With r2SCAN, we obtain for V12P7 [P-6] an average Bader charge of V of 0.93 e and an average Bader charge of P of -1.59 e.

Calculations on strontium tin germanide (Sr8Sn2Ge) [C2/m, no. 12] with r2SCAN yield an average Bader charge of Sr of 1.02 e, an average Bader charge of Sn of -2.69 e and an average Bader charge of Ge of -2.79 e.

Calculations on CaY2Pd3 intermetallic [P4/mmm, no. 123] with r2SCAN yield an average Bader charge of Ca of 1.34 e, an average Bader charge of Y of 1.66 e and an average Bader charge of Pd of -1.55 e.

Calculations on PdAg5Au6 intermetallic [C2/m, no. 12] with r2SCAN yield an average Bader charge of Pd of -0.07 e, an average Bader charge of Ag of 0.19 e and an average Bader charge of Au of -0.14 e.